Crystal, Space group, System, observed, Theory, Remark, Result
Sn6SSe5, "Amm2, No. 38", -, -, rev-vdW-DF2, -, V/N 26.4 Å^3/atom
KGaSSe, -, 2D sheet, -, MS2, -, electronic density of states near the Fermi level (within about 0.2 eV) 1.349 states/eV per atom
SrBiNO2, "I4/mcm, No. 140", under 5 GPa, -, DFT (PBEsol), doubtful, electronic density of states near the Fermi level (within about 0.2 eV) 0.321 states/eV per atom
HfMoSi2C4, P3m1, -2% biaxial strain in the (0001) plane, -, r2SCAN meta-GGA, -, strain perpendicular to the (0001) plane 1.115 %
GaAl3P2As2, "Pm, No. 6", uniaxial strain ε = +0.8% along [001], -, GFN1-xTB (tight binding), -, E(ε) − E(0) 0.386 meV per atom; axial stress under uniaxial loading (tensile positive) 0.714 GPa
stannite Cu2ZnSnS4, -, -, -, DFT (PBEsol), -, total energy with respect to the I-4 structure 2.89 meV per atom
SnO, -, "sheet, -3% uniaxial strain along a shortest lattice vector", -, HSE06@PBE, -, electron affinity χ 2.20 eV
FeSn2, "Fmmm, No. 69", uniaxial strain ε = +2% along [001], "unstrained FeSn2 (C16 (CuAl2 type), I4/mcm): ordered moment 1.64 μB (for Fe, 5 K)", DFT (PBEsol), -, electronic density of states near the Fermi level (within about 0.4 eV) 0.535 states/eV per atom; maximum local spin moment 1.712 μB; E(ε) − E(0) 4.079 meV per atom; axial stress under uniaxial loading (tensile positive) 3.537 GPa
ZnGeO3, C2/c, +3.6% uniaxial strain along [001], -, PBE+D3(BJ), doubtful, directional harmonic mean hole mass ⟨1/m_h*⟩⁻¹ 5.915 mₑ
ordered Ge0.25Si0.75, "R3m, No. 160", +4.5% biaxial strain parallel to (0001), -, GFN1-xTB (tight binding), -, wavenumber of the lowest-lying optical phonon at the Brillouin zone centre (negative if imaginary) 79.58 cm-1
LaBiAl2O6, I-42m, -, -, SevenNet-l3i5 (machine-learned potential), -, wavenumber of the lowest-lying optical phonon at the Brillouin zone centre (negative if imaginary) -122.7 cm-1
ordered TiGa0.5Al0.5, "Cmmm, No. 65", -, -, MACE-MPA-0 (machine-learned potential), -, wavenumber of the lowest-lying optical phonon at the Brillouin zone centre (negative if imaginary) 121.7 cm-1